When a surface Al atom (bonded to F and 3 N; 1.7 Å below the adsorbate-free surface's top heavy atom; one of 2 alike) beside reacted GaMe3 (split into C2H6Ga (on Al and F) and CH3 (on Al)) on (0001)-oriented AlN with three-quarters of a monolayer of fluorine atoms, referenced to the topmost aluminum layer (coverage 1.00 per nm²) is calculated with HSE06 ΔSCF on r2SCAN+rVV10 geometries (remark: its lab check passed, but had no case like this; the slab has an unscreened polarization field; the slab's own field lowers the top's lines by roughly 0.55 eV against the substrate's; its calibration, in a metal, may not carry over; other products may be lower), the Al 2p3/2 binding energy (referenced to the vacuum level of the adsorbate-free surface, calibrated to one measured line) is 79.54 eV.